Computed values

| compound | space group | method | remark | electron effective mass [m0] |
|---|---|---|---|---|
| MgCu2SnSeTe3 | Cm | r2SCAN | doubtful | 0.07 |
| Mg2InSbN4 | Pmn2_1 | PBEsol | - | 0.14 |